compound, symmetry, case, theory, remark, result
o-hafnia, Pca2₁, "F-Ti pair (F(O)–Ti(Hf)), charge 0, spin 1/2, on the O site with 3 Hf at a mean 2.10 Å, about C1 symmetry, nucleus: Ti with 6 O at 2.04 to 2.39 Å and 1 F at 2.15 Å, part of the defect and with the most spin", r2SCAN on HSE06 geometries, "transition-metal guests' couplings missed their lab check; the electron may be partly the host's own; the orbital term is left out, and may be large; in a test radical the isotropic part was over 25% off the all-electron value", axial ⁴⁷Ti hyperfine coupling b (A∥ = a + 2b) 16.7 MHz
reconstructed variant of F-bearing amorphous SiO₂, -, "one impact of a neutral 25 eV Ar atom, impinging along the normal, aimed 0.1 Å from the highest Si, with the line 0.89 Å from an F atom 0.8 Å over the top and 0.10 Å from an Si atom 0.4 Å under the top, surface at 0 K, depths below the host's highest atom (above it negative)", r2SCAN molecular dynamics, "one trajectory, not a mean; a learned potential made the glass", gain in potential energy (at 42.8 fs) 11.21 eV; gain in potential energy (at 62.5 fs) 12.18 eV; gain in potential energy (at 80.1 fs) 12.14 eV; gain in potential energy (at 97.7 fs) 12.52 eV; gain in potential energy (at 140.2 fs) 14.68 eV; gain in potential energy (at 181.2 fs) 11.99 eV